DFT results

| compound | space group | case | functional | volume per atom [A^3/atom] |
|---|---|---|---|---|
| zinc-blende SiGe | #216 | - | GGA-PBEsol | 21.4 |
| Hf<sub>2</sub>CN | #166 | (0001) in-plane biaxial strain of -0.5% | GGA-PBEsol | 11.7 |
| MgCdZn<sub>2</sub>S<sub>4</sub> | #156 | - | GGA-PBEsol | 21.4 |
| TiNb<sub>2</sub>N<sub>3</sub> | #139 | - | r²SCAN | 10.4 |